Calculations on the gas-phase reaction Hf(CH3O)(MeCp)2(CH3) + Si(OH)(NH2)3 → Hf(OSi(NH2)3)(MeCp)2(CH3) + CH3OH (second reactant: a molecular model of a silanol on nitride; surface modeled: silicon nitride) with ωB97M-V//ωB97X-D3(BJ) yield a κ_Eck at 100 °C for the highest-lying TS of 1, a κ_Eck at 200 °C for the highest-lying TS of 1, a κ_Eck at 300 °C for the highest-lying TS of 1 and a κ_Eck at 400 °C for the highest-lying TS of 1.